First-principles data

At the HSE06 on r²SCAN geometries level, an O atom (of a hydroxyl; neighbours Ga at 1.89 Å (which has 4 O), Zn at 2.03 Å (4 O), Zn at 2.35 Å (3 O); H at 1.002 Å; 1.0 Å from the defect) at interstitial H (charge -1; as a hydroxyl; nearest metals Ga at 2.5 Å, Zn at 2.5 Å, Zn at 2.5 Å, Zn at 2.6 Å and Ga at 2.7 Å) in amorphous ternary oxide containing gallium and zinc in a mole ratio of 2 to 1 (remark: such values missed their lab check; a learned potential made the glass; metals trap two of the electrons; includes a lasting rearrangement of the glass; the sign means little, as η is near 1) shows a nuclear quadrupole coupling constant C_Q of ¹⁷O of -4.57 MHz and an EFG asymmetry parameter η of 0.90. According to r²SCAN on r²SCAN+rVV10 geometries, a C atom (in C9H21O3Ti; bonded to H, O and 2 C; one of 3 alike) of the adsorbed product of the step O-H* + Ti(OiPr)4 → O-Ti(OiPr)3* + iPrOH on chlorinated (0001) surface of α-Al₂O₃ carrying 5.1 terminal (singly bonded) Cl and 5.1 bridging OH per nm² (coverage 0.73 per nm²) (remark: the product may have lower forms) has a C Bader charge (ground state) of 0.40 e, a final-state Bader charge of C, including the core-hole charge of -0.61 e, a Bader electrons gained by the adsorbate upon core-hole creation (overestimates the charge transfer) of 0.18 and a max–min spread in initial-state C 1s chemical shifts among like atoms of 0.11 eV. According to r²SCAN+rVV10, the band of the O-H stretch of hydrogen-bonded OH bonded to Si (the lower in wavenumber of 2 such; one mode per cell) at the reacting site after the step O-SiMe3* + SiH(NMe2)3 → O-SiH(NMe2)2* + SiMe3(NMe2) (earlier: SiMe3(NMe2) binds at O-H and loses NMe2 as HNMe2) on low-cristobalite SiO₂(101) (single-silanol coverage: 4.9 nm⁻²) (1.6 nm² cell) (remark: not checked against measurements; the product may have lower forms) has an infrared intensity I⊥ (per cell, field perpendicular to the surface plane) of 770 km/mol. According to r²SCAN, one impact of a neutral 50 eV Ar atom on F-modified Si(100) (13.5 F nm⁻² added to the bare p(2×2) buckled-dimer reconstruction) (incident at 30° from the normal, on a line that passes 1.53 Å from F 1.0 Å above the top and 1.74 Å from F 0.9 Å above the top, slab at 0 K, at the moment of the greatest force on the projectile) (remark: not checked against measurements; one trajectory, not a mean) has a relative potential energy (reference: substrate at rest, projectile far from the surface) of 17.98 eV. According to HSE06 ΔSCF on r²SCAN+rVV10 geometries, a Si atom (bonded to 3 H and N; one of 3 alike) of intact adsorbed trisilylamine on clean β-Si₃N₄(0001) surface (coverage 0.67 per nm²) (remark: its lab check passed, but had no case like this; the surface is metastable, as it has a lower form; at best metastable, as a reacted form is lower) has a Si 2p3/2 core-level binding energy (CLBE, from the surface's pre-adsorption vacuum level, aligned to one measured peak) of 107.86 eV and a Si 2p3/2 BE shift from the substrate signal of 1.05 eV. At the rev-vdW-DF2 level, the reaction Ti(CH3)2Cp2* → Ti(CH3)Cp2* + CH3* on N/Ti-terminated TiN(100) (remark: this method puts whole depositions too far uphill) shows a reaction energy for separately adsorbed reactants and products of -0.43 eV. According to r²SCAN with HSE06 band edges, vanadium (V, which isn't a vacancy) on Ta's site in ferroelectric LiTaO3 (R3c) (in the growth that favours it most, with chemical potentials relative to the elements of -6.2 eV for V and -8.15 eV for Ta) (remark: not checked against measurements) has a formation energy at the VBM for charge state -3 of 12.40 eV and a formation energy for EF in the middle of the band gap of 0.67 eV. According to r²SCAN, an O atom (bonded to 3 In and 1 Ga; 3.46 Å from the defect) at an O vacancy with one H 4.1 Å away (charge -1; as H on metal; the missing O was bonded to 1 In and 2 Ga; the metals nearest to the vacant site are In at 1.6 Å, In at 1.6 Å, In at 2.9 Å, In at 3.2 Å and Ga at 3.5 Å) in amorphous ternary oxide containing indium and gallium in a mole ratio of 2 to 1 (remark: such values missed their lab check; a learned potential made the glass; metals trap two of the electrons, and in HSE06 such forms are almost never as stable as charge +1) has a nuclear quadrupole coupling constant C_Q of ¹⁷O of -2.77 MHz and an EFG asymmetry parameter η of 0.47. According to rev-vdW-DF2, NH2 adsorbed on Ru(0001) precovered with 2.9 PF3 per nm² (1.02 nm² cell) (remark: this method missed its lab check on clean surfaces) has a ΔEf [NH₃(g)/H₂(g) reference] of -0.82 eV and a change in adsorbate binding energy from the clean surface (positive = weakened, negative = strengthened) of -0.07 eV. At the rev-vdW-DF2 on r²SCAN+rVV10 geometries level, one H2O molecule on free-standing graphene with a trivacancy (dissociated and chemisorbed) (remark: bonds of the sheet break open; one such state, which may not be the lowest; the spin state depends on the k-mesh) shows a total magnetization of 0.01 Bohr magnetons. According to r²SCAN with semicore states, an In atom (bonded to 6 O at 2.06 to 2.51 Å) in amorphous In-Ga-Zn oxide (In:Ga:Zn = 10:1:1) (defect-free, quenched sample 6) (remark: such values missed their lab check, which had only other elements; a learned potential made the glass) has a C_Q(¹¹⁵In) of -364 MHz. According to rev-vdW-DF2, Sc(N(CH3)2)3 adsorbed on Al/Sc-terminated Al3Sc(111) precovered with 10.3 Sc per nm² (2.03 nm² cell) (remark: this method missed its lab check on clean surfaces) has an adsorbate binding energy (negative = attractive) of -4.55 eV and a change in adsorbate binding energy from the clean surface (positive = weakened, negative = strengthened) of -1.79 eV. According to HSE06 + transition-state theory with a kT/h prefactor, a threefold-coordinated N with a dangling bond (bonded to three Ga) near the Al₂O₃/Al₀.₂₅Ga₀.₇₅N(0001) interface (1.0 Å into the Al0.25Ga0.75N from interface 2, the N face, (000-1), of Al0.25Ga0.75N against Al2O3, total charge 0, reaction: N-H → bare N + H on a nearby anion) (remark: one path at one site in one model; not checked against measurements) has a log10 of the ZPE-corrected forward rate constant in s⁻¹ at 125 °C of -7.4 and a log10 of the ZPE-corrected forward rate constant in s⁻¹ at 400 °C of 1.1. According to PBEsol, Cl diffusion along the Σ19 (331)[1-10] symmetric tilt grain boundary in fcc Cu (remark: the same calculation in r2SCAN missed its lab check) has a total activation energy for diffusion along [11̄0] of 0.91 eV, a total activation energy for diffusion along [116̄] of 1.15 eV, a change in diffusion activation energy from bulk to boundary (direction of lowest activation energy) of -0.69 eV and an Ea,gb(min) − Ea,bulk + ΔE_seg of -1.61 eV. According to HSE06, antisite gallium on the arsenic sublattice neighboring antisite gallium on the arsenic sublattice in zinc-blende GaAs (charge -1, spin 1/2, about C1 symmetry, nucleus: As with 4 Ga at 2.44 to 2.47 Å, 3.93 Å from the atom with the most spin) (remark: sensitive to the k-mesh) has a ⁷⁵As nuclear quadrupole coupling constant of -41.9 MHz, an EFG asymmetry parameter η of 0.59, a spin density integrated over the atom's Voronoi cell of 0.070 electrons, an atomic s spin population ρs (PAW sphere) of 0.003 electrons, a PAW-sphere p spin population of the atom of 0.039 electrons and a d contribution to the site's PAW-sphere spin magnetisation of 0.001 electrons. At the LAK on r²SCAN geometries level, a Zn atom (bonded to 4 O; 3.82 Å from the defect) at interstitial H (charge +1; as a hydroxyl; nearest metals Ga at 2.5 Å, In at 2.7 Å, In at 3.0 Å, Zn at 3.0 Å and Ga at 3.1 Å) in non-crystalline In–Ga–Zn oxide with [In]:[Ga]:[Zn] = 1:2:1 (remark: such values missed their lab check; a learned potential made the glass) shows a ⁶⁷Zn quadrupole coupling C_Q (eQV_zz/h) of -22.7 MHz.